- NiRhCaSi<sub>2</sub> (space group No. 119), +2.4% uniaxial strain along [110]: DFT-PBEsol (remark: without LO-TO splitting) highest zone-center phonon frequency 386 cm⁻¹
- AgYCa<sub>2</sub>Se<sub>4</sub> (space group No. 10): DFT-PBEsol volume 24.2 Å³ per atom
- CdAgCaSi<sub>2</sub> (space group No. 119): DFT-r2SCAN formation energy -0.28 eV per atom
- MgTe (space group No. 160): HSE06+BSE refractive index at 589 nm with excitons 2.733
- ZrTa<sub>5</sub> (space group No. 65): r²SCAN+SOC density of states within about 0.2 eV of the Fermi level 1.427 states/eV per atom
- Pd<sub>5</sub>Pt<sub>3</sub> (space group No. 166): HISS calculated band gap 0.00 eV
- Ba2SrCaO4 (space group P2/m): DFT-r2SCAN calculated smallest direct gap 2.774 eV
- InPdSr (space group No. 12): PET-OMat-S (machine-learned potential) (remark: without LO-TO splitting) highest zone-center phonon frequency 137 cm⁻¹